Simulation summary

Formula, Space group, Case, Functional, Remark, Work function Φ [eV]
MgZn2, C2/c, "(0 0 1) surface plane, thickness t = 9.6 Å", DFT (PBEsol), doubtful, 3.79
NbMoN, P4/nmm, "(1 0 1) surface plane, thickness t = 11.4 Å", MVS, -, 4.37